Compound  Space group  Functional  Superconducting transition temperature from isotropic Eliashberg theory including spin-orbit coupling [K]
AuAgRa  P-6m2, no. 187  isotropic Eliashberg theory in PBEsol, with spin-orbit coupling  0.0
Tc3Re  Pm-3m, no. 221  isotropic Eliashberg theory in PBEsol, with spin-orbit coupling  14.7
D022 TlPd3  -  isotropic Eliashberg theory in PBEsol, with spin-orbit coupling  0.0